At the r2SCAN meta-GGA level, Ba2ZrTiO6 (space group Fm-3m) (-1% uniaxial strain along [111]) (remark: doubtful: the result may have an error that comes from the set-up or the analysis) shows a mean electron effective mass of 0.65 electron masses.